First-principles data

Within DFT-r2SCAN, AlNiLu [P-62m] is found to have an a-axis resistivity at 300 K of 40 μΩ cm and a c-axis resistivity at 300 K of 16 μΩ cm.
CoV2O10P2 [P21/c] was studied in r²SCAN+U, where its rms atomic displacement of cobalt per Cartesian direction at 298 K equals 0.076 angstrom, its rms atomic displacement of vanadium per Cartesian direction at 298 K equals 0.064 angstrom, its rms atomic displacement of phosphorus per Cartesian direction at 298 K equals 0.062 angstrom and its rms atomic displacement of oxygen per Cartesian direction at 298 K equals 0.090 angstrom.
Within DFT-r2SCAN, Al3Mo [C2/m] (temperature: 300 K) is found to have a cubic force at classical thermal amplitudes (% of harmonic) of 12, a 4ph percentage of the scattering rate of heat-carrying modes of 3 and a 100 × κC/(κP + κC) of 4.
Within DFT-r2SCAN, SnZn2S4 [I-42m] (temperature: 300 K) is found to have a cubic force at classical thermal amplitudes (% of harmonic) of 18, a 4ph percentage of the scattering rate of heat-carrying modes of 9 and a 100 × κC/(κP + κC) of 1.
Within DFT-r2SCAN, YAgCr2O8 [I-4] (at 300 K) is found to have a κph of 2.2 W/m-K, a lattice contribution to thermal conductivity in the isotopically pure limit of 2.2 W/m-K, a lattice thermal conductivity at a crystallite size of 100 nm of 1.9 W/m-K, a thermal diffusivity due to phonons of 0.85 mm²/s, an isochoric heat capacity per unit volume of 2.57 MJ/(m³ K) and a heat-capacity-weighted relative anharmonic linewidth (% of phonon frequency) of 2.8.
Within r²SCAN+rVV10 and r²SCAN, CuIn5Se4S4 [P-42m] is found to have an elastic constant C11 of 54.2 GPa, an elastic constant C12 of 35.5 GPa, an elastic constant C13 of 30.3 GPa, an elastic constant C33 of 51.5 GPa, an elastic constant C44 of 25.5 GPa and an elastic constant C66 of 32.7 GPa.
Al2Fe3Si4 [Cmcm] was studied in DFT-r2SCAN, where its rms atomic displacement of iron per Cartesian direction at 0 K equals 0.036 angstrom, its rms atomic displacement of aluminum per Cartesian direction at 0 K equals 0.048 angstrom and its rms atomic displacement of silicon per Cartesian direction at 0 K equals 0.046 angstrom.
ScSb3S6 [P21/m] was studied in r²SCAN+rVV10 (remark: without LO-TO splitting), where its highest optical phonon frequency at Γ equals 369 cm-1.
La3Sc5O12 [Ia-3d] was studied in DFT-r2SCAN, where its nearest-neighbour Sc–O distance equals 1.97 angstrom and its nearest-neighbour La–O distance equals 2.49 angstrom.
Nd2NiO4 [Cmce] was studied in r²SCAN+U and HSE06, where its frequency of the strongest IR mode equals 269 cm-1, its band strength A of the most intense IR absorption equals 1620 km/mol, its infrared intensity sum equals 5373 km/mol and its frequency of the highest polar LO mode equals 706 cm-1.
La3InGa2 [P4/mmm] was studied in DFT-r2SCAN, where its plasma energy ħω_p along a equals 3.5 eV and its ħω_p,c equals 2.8 eV.
Within DFT-r2SCAN, Y4C7 [P21/c] is found to have a heat of formation of -0.45 eV atom⁻¹.